First-principles data

With r2SCAN, we obtain for LaGd₂Mg₃Ir₃ (Amm2) a field gradient's asymmetry (La) of 0.02. With r2SCAN+rVV10, we obtain for Rb₂TlIrCl₆ (Pmmn) a field gradient's asymmetry (Tl) of 0.26. Calculations on Y₄Al (I4/m) with r2SCAN yield a field gradient's asymmetry (Al) of 0.00. With r2SCAN+rVV10, we obtain for Cs₂OsI₂Cl₄ (I4/mmm) a field gradient's asymmetry (Cl) of 0.28 and a highest NQR line (Cl) of 17.2 MHz. With r2SCAN, we obtain for MnCo₅Pt₆ (P2/m) a field gradient's asymmetry (Mn) of 0.06. With r2SCAN, we obtain for La₃Mg₃Ir₂Au (P-62m) a field gradient's asymmetry (La) of 0.06. Calculations on Ca2NiIrSn2 (Ibam) with r2SCAN yield a field gradient's asymmetry (Ni) of 0.02. Calculations on VNi₂Pt (I4/mmm) with r2SCAN yield a field gradient's asymmetry (Ni) of 0.08. With r2SCAN, we obtain for Sr₆NiPt (P-31c) a field gradient's asymmetry (Sr) of 0.22 and a field gradient Vzz (Ni) of 0.47 ×10²¹ V/m². Calculations on ZrRhPdAu (Pmmm) with r2SCAN yield a field gradient's asymmetry (Zr) of 0.15. With r2SCAN+rVV10, we obtain for Ba₄CuZn (P4/mmm) a field gradient's asymmetry (Cu) of 0.00 and a field gradient's asymmetry (Zn) of 0.00. Calculations on Co₂Pt₇ (Fmmm) with r2SCAN yield a field gradient's asymmetry (Co) of 0.02 and a quadrupole coupling size (Co) of 46.8 MHz. Calculations on Ba₄Cu (I4/m) with r2SCAN yield a field gradient's asymmetry (Cu) of 0.00. Calculations on La₃PdAu₂Hg₂In (Amm2) with r2SCAN yield a field gradient's asymmetry (Pd) of 0.03, a field gradient Vzz (Au) of 29.4 ×10²¹ V/m² and a field gradient's asymmetry (Au) of 0.36. Calculations on Sc₂Pt₃Si₂ (Pbam) with r2SCAN yield a field gradient's asymmetry (Si) of 0.45. Calculations on AgIrF₆ (C2/m) with r2SCAN yield a field gradient's asymmetry (Ag) of 0.11, a field gradient Vzz (Ir) of 35.6 ×10²¹ V/m², a field gradient's asymmetry (Ir) of 0.35, a quadrupole coupling size (Ir) of 703 MHz and a highest NQR line (Ir) of 359 MHz. With r2SCAN+rVV10, we obtain for FrLaHgTe₃ (Cmcm) a field gradient's asymmetry (Fr) of 0.09, a field gradient Vzz (Hg) of -14.8 ×10²¹ V/m², a field gradient's asymmetry (Hg) of 0.34, a quadrupole coupling size (Hg) of 138 MHz and a highest NQR line (Hg) of 70.5 MHz. With r2SCAN+U, we obtain for LaMnO₃ (lanthanum manganite) (C2/c) a field gradient's asymmetry (La) of 0.68, a quadrupole coupling size (La) of 51.7 MHz and a field gradient's asymmetry (Mn) of 0.99. With r2SCAN, we obtain for Fe₂Rh₆Ir (C2/m) a field gradient's asymmetry (Fe) of 0.63, a field gradient Vzz (Ir) of 4.95 ×10²¹ V/m², a field gradient's asymmetry (Ir) of 0.71, a quadrupole coupling size (Ir) of 97.6 MHz and a highest NQR line (Ir) of 52.7 MHz. With r2SCAN, we obtain for PdAu2 (C2/m) a field gradient's asymmetry (Pd) of 0.26. Calculations on La₂Ir₄CuAs₃ (P-4m2) with r2SCAN yield a field gradient's asymmetry (La) of 0.62. Calculations on TlOsOBr₄ (C2/m) with r2SCAN+rVV10 yield a field gradient's asymmetry (Tl) of 0.17, a field gradient Vzz (Os) of -16.7 ×10²¹ V/m², a field gradient's asymmetry (Os) of 0.22, a quadrupole coupling size (Os) of 348 MHz and a highest NQR line (Os) of 175 MHz. With r2SCAN, we obtain for HfZr₂Ir (I-42m) a field gradient's asymmetry (Hf) of 0.01, a field gradient Vzz (Ir) of 24.4 ×10²¹ V/m² and a field gradient's asymmetry (Ir) of 0.72. With r2SCAN, we obtain for CaPtGeSi₂ (I4mm) a field gradient's asymmetry (Si) of 0.13.